Calculated properties

| Formula | Space group | System | Theory | Remark | CBM depth below vacuum [eV] |
|---|---|---|---|---|---|
| ordered CdI1.5Cl0.5 | - | 2D slab | r²SCAN | - | 3.94 |
| C1 Ge1 Si2 | P3m1 | (11-20) face, 6.9 Å thick layer | LDA | - | 4.54 |
| ZnGeCl6 | C2 | sheet, 2 layers | r²SCAN+rVV10 | - | 4.99 |
| calcium carbide-II | C2/c | (0 1 0) face, 6.1 Å thick layer | PBEsol | - | 3.22 |
| As1 Ga4 P2 Sb1 | Cm | (0 1 0) face, 4.0 Å thick layer | HSE06@PBE | - | 3.43 |
| 3C-SiC | F-43m | (110) surface, 15.4 Å film, hydrogen-capped | PBEsol+D3 | - | 3.38 |
| N5 Sc4 Y1 | Immm | (0 1 0) face, 4.6 Å thick layer | PBE | - | 2.68 |
| Ge1 Se1 Sn1 Te1 | Pm | 2D slab, 1L nanosheet | rev-vdW-DF2 | doubtful | 4.36 |